{"compound": "rhombohedral dimolybdenum trioxide (Mo₂O₃)", "space_group": "#167", "method": "r2SCAN", "density of states within about 0.2 eV of the Fermi level [states/eV per atom]": 0.141}